First-principles data

Within r2SCAN with HSE06 band edges, Al substituting for Mg (Al_Mg) in orthorhombic ordered Mg0.25Zn0.75O in Pmn2_1 (growth conditions most conducive to defect formation) is found to have a midgap formation energy of -1.10 eV. Within HSE06 hybrid DFT, alpha-manganese sulfate(001) surface (terminated by half a layer of Mn over O, from the bulk band edges) is found to have a CBM depth below vacuum of 0.62 eV. Within r2SCAN on a learned potential's paths, vacancy-mediated O self-diffusion in monoclinic La2O(CN2)2 in C2/c (ion charge: -2, path: the easiest) is found to have a barrier height for migration of 1.43 eV. Within r2SCAN with HSE06 band edges, N substituting for O (N_O) in anatase titanium dioxide in I4_1/amd (remark: further charges may be stable) is found to have an unpaired electron count at charge +3 of 2 and an unpaired electron count at charge -1 of 0.00.